Task: estimate the PBEsol (partly with r2SCAN force constants) + T-matrix and Boltzmann transport result for Fe on Si's site in beta-Si3N4 [P63/m] (charge -1, 5 unpaired electrons, no free-carrier scattering, 1e20 defects/cm³) (remark: the same calculation in r2SCAN missed its lab check on dopants that give free carriers; the defect's scattering is probably a little low; leaves out scattering by the defect's spin or reorientation; this method makes the pure crystal's conductivity far too high).
Answer: lattice thermal conductivity at 300 K (perpendicular to c) 61.6 W/(m K) and lattice thermal conductivity at 300 K (along c) 111 W/(m K)

Q: What does rev-vdW-DF2 give for the splitting of surface-bound MoON into surface-bound MoN and one oxygen adatom on the (001) face of beta-Mo2N terminated by molybdenum and nitrogen (remark: this method missed its lab check)?
A: The activation barrier from the adsorbed reactant is 1.22 eV.

Q: What does transition-state theory on r2SCAN+rVV10 give for the reaction MeSO3H → O3SMe* + H* (by O-H scission; MeSO3H = methanesulfonic acid) on amorphous Al2O3 with 7.2 OH per nm² (1.11 nm² cell, gas at 10 Pa) (remark: this method missed its lab check on sticking probabilities; no saddle was found; one patch of a glass that a learned potential made; the product can fall back, so it assumes a further step that takes 1 s; the slab has a lower form)?
A: The log10 of the net rate per site in s⁻¹, ignoring competing reactions (150 °C) is 4.2, the log10 of the net rate per site in s⁻¹, ignoring competing reactions (250 °C) is 0.9, the log10 of the net rate per site in s⁻¹, ignoring competing reactions (350 °C) is -1.6 and the log10 of the net rate per site in s⁻¹, ignoring competing reactions (450 °C) is -3.4.

Q: What does HSE06 on r2SCAN+rVV10 geometries give for Gd-substituted wurtzite Al0.75Sc0.25N (2.08% cation-site substitution) (stress-free, one quasi-random Al35Sc12GdN48 cell, lowest unconstrained path found for polarization reversal in 48 formula units) (remark: not checked against measurements)?
A: The switching barrier is 71.3 meV per formula unit.

Q: What does RPBE//rev-vdW-DF2 give for AlH(CH2CHCH2)* dissociation into AlH* and CH2CHCH2* on the Al/Rh-terminated RhAl(110) surface?
A: The activation barrier from the adsorbed reactant is 1.43 eV.

Task: estimate the r2SCAN on r2SCAN+rVV10 geometries result for a Ru atom (in a molecule with no bond to the surface; bonded to 10 C) of intact adsorbed RuCp2 on α-cristobalite SiO2(101) with 4.9 Q³ silanols/nm² (coverage 0.61 per nm²).
Answer: Bader charge of Ru (ground state) 0.56 e, Bader charge of Ru (with the core hole, counting its charge) 0.35 e and adsorbate's gain of Bader electrons with the core hole (which overstates the charge transfer) 0.06

Task: estimate the r2SCAN-D4//ωB97X-D3(BJ) result for the gas-phase dissociative ionization e⁻ + WClBr3 → WBr3⁺ + Cl + 2 e⁻ (remark: not checked against measurements; a ground state's spin is unsure).
Answer: thermochemical threshold energy at 0 K 11.87 eV

Q: What does HSE06 (relaxed in HSE06) give for interstitial F in amorphous In-Zn-O with an In/Zn atomic ratio of 1/2 (at a site where it rests at charge -1 as a fluoride ion, with F bonded to Zn at 2.02 Å, Zn at 2.13 Å, Zn at 2.48 Å, Fermi level at the conduction band minimum, against ½F2) (remark: a learned potential made the glass; not checked against measurements; one site in one model)?
A: The formation energy (charge -1) is -3.00 eV.

Task: estimate the transition-state theory on rev-vdW-DF2//r2SCAN+rVV10 result for tricarbonyl(trimethylenemethane)ruthenium adsorbed on a full inhibitor layer of ethanol (bound by EtOH + OH* → C2H5O* + H2O; 5.9 per nm²), less one molecule per cell, on amorphous HfO2 surface bearing 6.7 OH groups per nm² (1.19 nm² cell, gas at 10 Pa) (remark: not checked against measurements; one patch of a glass that a learned potential made; with estimated vibrations).
Answer: log10 of the equilibrium fractional coverage by the intact molecule, ignoring reactions (250 °C) -9.7

Task: estimate the r2SCAN+rVV10 on rescaled rev-vdW-DF2 geometries result for Sb in place of one Mo atom 0.6 Å below the Si-terminated Mo3Si(110) surface (Sb relaxes off the site) (remark: the same calculation in rev-vdW-DF2 missed its lab check on pure metals).
Answer: substitution energy (Sb taken from gaseous SbH3 minus 3/2 H2, Mo returned to solid Mo) -0.74 eV and segregation energy (from the like site 4.1 Å deep, negative if this site is favored) -2.55 eV

Task: estimate the rev-vdW-DF2 result for a 4-layer stack of BN in Ab Bc Ab Bc stacking (sites lettered from the bottom, anions in capitals, doped by two symmetric gates, carriers at 300 K, atoms held fixed, steps are vacuum above minus below, each extrapolated to the plane midway between the outermost atoms) (remark: the same calculation in r2SCAN+rVV10 missed its lab check).
Answer: electrostatic potential step with 3×10¹³ holes per cm² 18.3 mV, electrostatic potential step with 1×10¹³ holes per cm² 51.5 mV, electrostatic potential step with 0.3×10¹³ holes per cm² 94.8 mV and electrostatic potential step with no carriers 133.6 mV

Q: What does ωB97M-V//ωB97X-D3(BJ) give for F⁻ formation from gaseous WF4(OH) by electron-induced ion-pair dissociation, leaving WF3(OH)⁺ (remark: not checked against measurements)?
A: The thermochemical threshold energy at 0 K is 9.80 eV.

Task: estimate the CCSD(T)//PBE0-D3(BJ) result for the gas-phase reaction In(NMe2)3 + NH3 → In(NH2)(NMe2)2 + HNMe2 (remark: not checked against measurements).
Answer: reaction enthalpy at 298 K -3.6 kJ/mol

Task: estimate the PBE0-D3(BJ)/SMD//B3LYP-D4 result for aqueous Si–N bond cleavage in Si(OH)3-NHSiH3 (Si3N4 cluster model) by H2O with the assistance of NH3 (3 further explicit waters, etchant at 1 mol/L, associative path) (remark: this method missed its lab check).
Answer: Gibbs energy of the reactant complex relative to the separated reactants (25 °C) 16.2 kJ/mol, Gibbs energy of the first transition state relative to the separated reactants (Si-O forms, 25 °C) 60.3 kJ/mol, Gibbs energy of the first intermediate relative to the separated reactants (adduct, 25 °C) 54.4 kJ/mol, Gibbs energy of the second intermediate relative to the separated reactants (adduct, 25 °C) 42.1 kJ/mol, Gibbs energy of the third transition state relative to the separated reactants (H transfer, 25 °C) 53.7 kJ/mol and Gibbs energy of the third intermediate relative to the separated reactants (adduct, 25 °C) 32.9 kJ/mol

Task: estimate the r2SCAN+rVV10 result for a free-standing (100) slab of tetragonal (P42/nmc) ZrO2 with 8 cation layers (indexed on a 3.6 × 3.6 × 5.2 Å cell, at -1.5% biaxial strain, bare) (remark: this method missed its lab check; the film left that phase as it relaxed, and what it became depends on the search).
Answer: change from the bulk in the spacing between cation layers 1 and 2 (counted from the surface, mean of both faces) -32.5 %, change from the bulk in the spacing between cation layers 2 and 3 (counted from the surface, mean of both faces) 34.8 %, change from the bulk in the spacing between cation layers 3 and 4 (counted from the surface, mean of both faces) -23.0 % and change from the bulk in the spacing between cation layers 4 and 5 (counted from the surface, mean of both faces) 27.3 %

Task: estimate the r2SCAN+rVV10 result for polar o-ZrO2 with 9.38% of the cations replaced by Ce (stress-free, one quasi-random Zr29Ce3O64 cell).
Answer: volume per cation site 34.62 Å³ and mean polar displacement of the anions from their fluorite sites 0.271 Å

Q: What does CCSD(T)//ωB97X-D3(BJ) give for the ionizing electron–molecule collision e + Ru(C2H4) → C2H4 + Ru⁺ + 2e in the gas phase (remark: not checked against measurements; an atom's spin-orbit lowering may be too small)?
A: The thermochemical threshold energy at 0 K is 8.66 eV.

Task: estimate the optB88-vdW//r2SCAN+rVV10 result for the reaction RuO4 → RuO4* (between the inhibitors) at a full inhibitor layer of butylamine (bound by BuNH2 → C4H10N* + ½ H2; 6.1 per nm²) on bare Cu(111) (1.48 nm² cell) (remark: not checked against measurements; the adsorbed precursor is ionized, so this holds only at about one per cell; the top may be a constrained point on the way into the layer).
Answer: activation barrier (from the adsorbed state) 1.70 eV

Q: What does LAK on r2SCAN geometries give for a metal with a share of the trapped electrons at an O vacancy (charge 0) in amorphous InGaZnO_x (In/Ga/Zn molar ratio 1/1/2) (remark: such values missed their lab check, which had only other elements; a learned potential made the glass; some sites may ionize in a larger cell; some sites aren't minima in HSE06; some sites include a lasting rearrangement of the glass)?
A: The size of the quadrupole coupling C_Q of ¹¹⁵In (mean over 12 sites where that is In) is 305 MHz, the size of the quadrupole coupling C_Q of ¹¹⁵In (lowest of 12 sites where that is In) is 94 MHz, the size of the quadrupole coupling C_Q of ¹¹⁵In (highest of 12 sites where that is In) is 438 MHz and the scatter (1σ) of the size of the quadrupole coupling C_Q of ¹¹⁵In (over 12 sites where that is In) is 93 MHz.

Task: estimate the scalar-relativistic r2SCAN result for a free pair of neutral silicon and nickel atoms (lowest electronic state found, classical scattering by the repulsive part of the potential, by centre-of-mass energy) (remark: not checked against measurements).
Answer: momentum-transfer cross section (at 100 eV) 2.79 Å², momentum-transfer cross section (at 300 eV) 1.73 Å², momentum-transfer cross section (at 1000 eV) 0.862 Å² and momentum-transfer cross section (at 3000 eV) 0.400 Å²

Task: estimate the HSE06 on r2SCAN geometries result for an In atom (neighbours O at 2.04, 2.05, 2.23, 2.28, 2.40 and 2.48 Å; nearest metal Ga at 3.27 Å; 5.2 Å from the defect) at an O vacancy (charge +1; the missing O was bonded to 1 In and 2 Ga; nearest metals In at 2.0 Å, Ga at 2.0 Å, Ga at 3.1 Å, Ga at 3.1 Å and Ga at 3.5 Å) in In-Ga-O in the amorphous phase (In:Ga at. ratio 1:5) (remark: a learned potential made the glass; this form is never the stable one in HSE06).
Answer: net s spin on the atom (in its PAW sphere) 0.003 electrons, net p spin on the atom (in its PAW sphere) 0.001 electrons and net d spin on the atom (in its PAW sphere) 0.001 electrons

Q: What does r²SCAN give for B-substituted wurtzite GaN (8.33% cation-site substitution) ((0001) film at +1% biaxial strain, one quasi-random Ga44B4N48 cell) (remark: not checked against measurements)?
A: The lattice constant a is 3.163 Å and the lattice constant c is 5.079 Å.

Q: What does r²SCAN give for clean, atomically flat fcc Rh(210) (primitive surface cell)?
A: The relaxation of the top interlayer spacing (negative if it contracts) is -10.7 %.

Task: estimate the ωB97M-V//ωB97X-D3(BJ) result for the gas-phase dissociation PMe2(NCO)⁺ → PMe2⁺ + NCO (remark: not checked against measurements).
Answer: dissociation energy at 0 K 3.46 eV

Q: What does r²SCAN give for a free-standing 0.18 nm thick (111) film of Mo [Im-3m] (2 atomic layers) (remark: magnetic here, unlike the bulk, perhaps spuriously)?
A: The relaxed interlayer spacing (layers 1 and 2 from the top) is 0.595 Å.

Task: estimate the r²SCAN result for an O atom (bonded to 2 In, 1 Ga and 1 Zn; 2.65 Å from the defect) at interstitial H (charge -1; as H on metal; nearest metals Ga at 1.6 Å, Ga at 2.0 Å, Zn at 2.6 Å, Zn at 3.1 Å and In at 3.3 Å) in amorphous InGaZnO_x (In/Ga/Zn molar ratio 2/1/3) (remark: not checked against measurements; a learned potential made the glass; usually not the lowest form at this charge; without the cell's charged background, about 0.2 eV higher per unit of positive charge; with the core hole its sign may differ).
Answer: initial-state O 1s binding-energy shift (relative to its element's mean in the defect-free film) -0.02 eV and initial-state O 1s binding-energy shift (relative to the same atom without the defect) -0.06 eV

Task: estimate the transition-state theory on rev-vdW-DF2//r2SCAN+rVV10 result for benzaldehyde adsorbed on bare TiN(100) (1.16 nm² cell) (remark: not checked against measurements).
Answer: Arrhenius activation energy of molecular desorption (250 °C) 1.84 eV, log10 of the rate constant of molecular desorption in s⁻¹ (150 °C) -2.8, log10 of the rate constant of molecular desorption in s⁻¹ (250 °C) 1.4, log10 of the rate constant of molecular desorption in s⁻¹ (350 °C) 4.2 and log10 of the rate constant of molecular desorption in s⁻¹ (450 °C) 6.3

Task: estimate the scalar-relativistic ωB97M-V result for an isolated pair of neutral H and Al atoms (lowest electronic state found, relative to the separate atoms) (remark: not checked against measurements).
Answer: interaction energy (0.25 Å apart) 216.5 eV, interaction energy (0.3 Å apart) 149.2 eV, interaction energy (0.35 Å apart) 108.5 eV, interaction energy (0.4 Å apart) 82.37 eV, interaction energy (0.45 Å apart) 64.52 eV and interaction energy (0.5 Å apart) 51.36 eV

Task: estimate the CCSD(T)//PBE0-D3(BJ) result for the gas-phase reaction Sn(iPr)(NMe2)3 → SnH(NMe2)3 + propene (remark: not checked against measurements).
Answer: reaction enthalpy at 298 K 103.6 kJ/mol

Q: What does r²SCAN give for fcc Al Σ7 (321)[-111] symmetrical tilt boundary containing Cd (substituting on the most compressed Al site, one solute atom per 1.19 nm²) (remark: this method missed its lab check)?
A: The segregation energy from a substitutional site in bulk Al (negative if bound) is 0.02 eV.

Task: estimate the PBE0-D3(BJ)//ωB97X-D3(BJ) result for the gas-phase ion-pair formation e⁻ + Hf(OMe)4(AsH3) → Hf(OMe)3(AsH3)⁺ + OCH3⁻ + e⁻ (remark: not checked against measurements).
Answer: thermochemical threshold energy at 0 K 8.01 eV

Task: estimate the ωB97M(2)//PBE0-D3(BJ) result for the gas-phase reaction PH2(NHMe) → PH + MeNH2 (remark: not checked against measurements).
Answer: reaction enthalpy at 298 K 211.8 kJ/mol